First-principles data

Q: What does MACE-MPA-0 (machine-learned potential) give for PbCrF6 (R-3m) (remark: without LO-TO splitting)?
A: The highest zone-center phonon frequency is 556 cm-1.